{"formula": "Sn2Zn2Ba", "sg": "P4/nmm", "xc": "DFT (PBEsol)", "remark": "doubtful", "electronic DOS in a window of about ±0.2 eV centered on the Fermi energy [states/eV per atom]": 0.280}
{"formula": "BiHg2Cl", "sg": "R3m", "xc": "revPBE", "electronic DOS in a window of about ±0.2 eV centered on the Fermi energy [states/eV per atom]": 0.196, "mean carrier speed at the Fermi energy [10⁵ m/s]": 3.308}
{"formula": "AlCuAg", "sg": "Imm2", "xc": "DFT (PBE)", "electronic DOS in a window of about ±0.2 eV centered on the Fermi energy [states/eV per atom]": 0.231, "mean carrier speed at the Fermi energy [10⁵ m/s]": 10.93}
{"formula": "CoPtSi", "sg": "F-43m", "xc": "rSCAN", "electronic DOS in a window of about ±0.2 eV centered on the Fermi energy [states/eV per atom]": 0.435, "mean carrier speed at the Fermi energy [10⁵ m/s]": 6.645}
{"formula": "B2 AlRh", "case": "at 5 gigapascals", "xc": "DFT-LDA", "electronic DOS in a window of about ±0.2 eV centered on the Fermi energy [states/eV per atom]": 0.246, "mean carrier speed at the Fermi energy [10⁵ m/s]": 6.032}
{"formula": "Ni2Sb2S3Se3", "sg": "R3", "xc": "rev-vdW-DF2", "electronic DOS in a window of about ±0.2 eV centered on the Fermi energy [states/eV per atom]": 0.588}
{"formula": "TaTiCSi", "sg": "R3m", "case": "at 3 gigapascals", "xc": "DFT (PBE)", "electronic DOS in a window of about ±0.2 eV centered on the Fermi energy [states/eV per atom]": 0.575, "mean carrier speed at the Fermi energy [10⁵ m/s]": 4.434}
{"formula": "Ti4CN3", "sg": "Cmmm", "case": "+2% biaxial strain in the (001) plane", "xc": "r2SCAN+rVV10", "electronic DOS in a window of about ±0.2 eV centered on the Fermi energy [states/eV per atom]": 0.359}
{"formula": "GaFe3P", "sg": "Pm-3m", "xc": "DFT (r2SCAN)", "electronic DOS in a window of about ±0.2 eV centered on the Fermi energy [states/eV per atom]": 0.471, "near-EF spin polarization [%]": -24.91, "largest local magnetic moment (spin contribution) [μ_B]": 2.209}
{"formula": "CrNbTa2N4", "sg": "P3m1", "case": "(0001) plane strained biaxially by +3.6%", "xc": "DFT (r2SCAN)", "remark": "doubtful", "electronic DOS in a window of about ±0.2 eV centered on the Fermi energy [states/eV per atom]": 0.464}
{"formula": "FeMnBi2O6", "sg": "P4/mmm", "case": "at 8 gigapascals", "xc": "PW91", "electronic DOS in a window of about ±0.2 eV centered on the Fermi energy [states/eV per atom]": 0.355, "near-EF spin polarization [%]": -42.47, "largest local magnetic moment (spin contribution) [μ_B]": 3.204}
{"formula": "Sn2Ni2Cu3Ag", "sg": "Amm2", "xc": "DFT (PBE)", "electronic DOS in a window of about ±0.2 eV centered on the Fermi energy [states/eV per atom]": 0.462}
{"formula": "SnSi4Ge5", "sg": "R3m", "case": "under biaxial strain of +2% in the (0001) plane, other dimensions fixed", "xc": "DFT (PBEsol)", "electronic DOS in a window of about ±0.2 eV centered on the Fermi energy [states/eV per atom]": 0.050, "E(ε) − E(0) [meV per atom]": 8.803, "mean in-plane normal stress in the tension-positive convention [GPa]": 3.191}
{"formula": "Co2VSi", "sg": "Fm-3m", "case": "on the lattice of Co2FeSi", "xc": "RPBE", "electronic DOS in a window of about ±0.2 eV centered on the Fermi energy [states/eV per atom]": 0.796, "mean carrier speed at the Fermi energy [10⁵ m/s]": 2.086, "near-EF spin polarization [%]": 74.74, "largest local magnetic moment (spin contribution) [μ_B]": 1.092}
{"formula": "Bi-I", "case": "at 3 gigapascals", "xc": "PW91", "remark": "doubtful", "electronic DOS in a window of about ±0.2 eV centered on the Fermi energy [states/eV per atom]": 0.060, "Drude ħω_p (rms average over x, y and z) [eV]": 2.236, "in-plane Drude plasma frequency [eV]": 2.445, "unscreened plasma frequency along c [eV]": 1.747, "ρ0λ averaged over transport directions [10⁻¹⁶ Ω m²]": 75.61, "ρλ figure of merit for basal-plane transport [10⁻¹⁶ Ω m²]": 66.07}
{"formula": "Al5Ta3", "sg": "Pmmm", "case": "+4.5% shear, axes [010] and [001]", "xc": "DFT (PBEsol)", "electronic DOS in a window of about ±0.2 eV centered on the Fermi energy [states/eV per atom]": 0.502, "E(ε) − E(0) [meV per atom]": 9.616, "shearing stress (τ) [GPa]": 4.266}